Calculated properties

r2SCAN+rVV10 predicts that CsCeTe4 (P4/nbm) (at 300 K) has a phonon frequency below which 50% of the heat is carried for a grain size of 100 nm of 33 cm^-1 and a phonon frequency below which 90% of the heat is carried for a grain size of 100 nm of 69 cm^-1. r2SCAN+rVV10 predicts that CsPt2Se3 (R-3m) (at 300 K) has a phonon frequency below which 50% of the heat is carried for a grain size of 100 nm of 55 cm^-1 and a phonon frequency below which 90% of the heat is carried for a grain size of 100 nm of 148 cm^-1. DFT (r2SCAN) gives LiNO3 (R-3c, No. 167) (at 300 K) a phonon frequency below which 50% of the heat is carried for a grain size of 100 nm of 108 cm^-1 and a phonon frequency below which 90% of the heat is carried for a grain size of 100 nm of 200 cm^-1. r2SCAN+rVV10 gives BaIn2Se2S2 (Cccm) (at 600 K) a phonon frequency below which 50% of the heat is carried for a grain size of 100 nm of 35 cm^-1 and a phonon frequency below which 90% of the heat is carried for a grain size of 100 nm of 108 cm^-1. r2SCAN+rVV10 gives hexagonal ZnIn2S4 (P-3m1, No. 164) (at 300 K) a phonon frequency below which 50% of the heat is carried for a grain size of 100 nm of 59 cm^-1 and a phonon frequency below which 90% of the heat is carried for a grain size of 100 nm of 93 cm^-1. DFT (r2SCAN) predicts that Na5TaO5 (C2/c, No. 15) (at 300 K) has a phonon frequency below which 50% of the heat is carried for a grain size of 100 nm of 66 cm^-1 and a phonon frequency below which 90% of the heat is carried for a grain size of 100 nm of 266 cm^-1. r2SCAN+rVV10 gives ZnIn2TeSe3 (P1, No. 1) (at 600 K) a phonon frequency below which 50% of the heat is carried for a grain size of 100 nm of 36 cm^-1 and a phonon frequency below which 90% of the heat is carried for a grain size of 100 nm of 67 cm^-1. DFT (r2SCAN) gives D022 TiAl3 (I4/mmm) (at 600 K) a phonon frequency below which 50% of the heat is carried for a grain size of 100 nm of 215 cm^-1 and a phonon frequency below which 90% of the heat is carried for a grain size of 100 nm of 301 cm^-1. DFT (r2SCAN) gives La4N2S3 (C2/c, No. 15) (at 600 K) a phonon frequency below which 50% of the heat is carried for a grain size of 100 nm of 45 cm^-1 and a phonon frequency below which 90% of the heat is carried for a grain size of 100 nm of 392 cm^-1. DFT (r2SCAN) gives ZnSiAs2 (R3m, No. 160) (at 600 K) a phonon frequency below which 50% of the heat is carried for a grain size of 100 nm of 70 cm^-1 and a phonon frequency below which 90% of the heat is carried for a grain size of 100 nm of 146 cm^-1. DFT (r2SCAN) predicts that V3S4 (P6_3/m, No. 176) (at 600 K) has a phonon frequency below which 50% of the heat is carried for a grain size of 100 nm of 74 cm^-1 and a phonon frequency below which 90% of the heat is carried for a grain size of 100 nm of 132 cm^-1. DFT (r2SCAN) gives MgBe2N2 (P-3m1) (at 600 K) a phonon frequency below which 50% of the heat is carried for a grain size of 100 nm of 290 cm^-1 and a phonon frequency below which 90% of the heat is carried for a grain size of 100 nm of 562 cm^-1. DFT (r2SCAN) gives AgHgAsS3 (Cc) (at 300 K) a phonon frequency below which 50% of the heat is carried for a grain size of 100 nm of 22 cm^-1 and a phonon frequency below which 90% of the heat is carried for a grain size of 100 nm of 122 cm^-1. r2SCAN+rVV10 predicts that Ca3AsCl3 (Pm-3m, No. 221) (at 300 K) has a phonon frequency below which 50% of the heat is carried for a grain size of 100 nm of 99 cm^-1 and a phonon frequency below which 90% of the heat is carried for a grain size of 100 nm of 171 cm^-1. r2SCAN+rVV10 gives half-Heusler LiCdSb (at 300 K) a phonon frequency below which 50% of the heat is carried for a grain size of 100 nm of 45 cm^-1 and a phonon frequency below which 90% of the heat is carried for a grain size of 100 nm of 68 cm^-1. r2SCAN+rVV10 gives CuVO4 (Imma, No. 74) (at 300 K) a phonon frequency below which 50% of the heat is carried for a grain size of 100 nm of 133 cm^-1 and a phonon frequency below which 90% of the heat is carried for a grain size of 100 nm of 346 cm^-1. r2SCAN+rVV10 gives ZrNBr (Pmmn) (at 600 K) a phonon frequency below which 50% of the heat is carried for a grain size of 100 nm of 129 cm^-1 and a phonon frequency below which 90% of the heat is carried for a grain size of 100 nm of 548 cm^-1. DFT (r2SCAN) predicts that LiSr3RuO6 (R-3c, No. 167) (at 300 K) has a phonon frequency below which 50% of the heat is carried for a grain size of 100 nm of 72 cm^-1 and a phonon frequency below which 90% of the heat is carried for a grain size of 100 nm of 236 cm^-1. DFT (r2SCAN) gives Ca2BN2H (Pnma, No. 62) (at 600 K) a phonon frequency below which 50% of the heat is carried for a grain size of 100 nm of 98 cm^-1 and a phonon frequency below which 90% of the heat is carried for a grain size of 100 nm of 225 cm^-1. r2SCAN+rVV10 gives YAlSe3 (Pm, No. 6) (at 300 K) a phonon frequency below which 50% of the heat is carried for a grain size of 100 nm of 70 cm^-1 and a phonon frequency below which 90% of the heat is carried for a grain size of 100 nm of 169 cm^-1. DFT (r2SCAN) predicts that Ba2Cu(PO4)2 (C2/m) (at 300 K) has a phonon frequency below which 50% of the heat is carried for a grain size of 100 nm of 61 cm^-1 and a phonon frequency below which 90% of the heat is carried for a grain size of 100 nm of 204 cm^-1. DFT (r2SCAN) predicts that CaZn2Ti2O7 (Imm2, No. 44) (at 300 K) has a phonon frequency below which 50% of the heat is carried for a grain size of 100 nm of 88 cm^-1 and a phonon frequency below which 90% of the heat is carried for a grain size of 100 nm of 301 cm^-1. r2SCAN+rVV10 predicts that Sr2BiGaS5 (Cmc2_1, No. 36) (at 300 K) has a phonon frequency below which 50% of the heat is carried for a grain size of 100 nm of 47 cm^-1 and a phonon frequency below which 90% of the heat is carried for a grain size of 100 nm of 147 cm^-1. DFT (r2SCAN) predicts that Pr3Si2O8Cl (C2/c, No. 15) (at 600 K) has a phonon frequency below which 50% of the heat is carried for a grain size of 100 nm of 70 cm^-1 and a phonon frequency below which 90% of the heat is carried for a grain size of 100 nm of 554 cm^-1.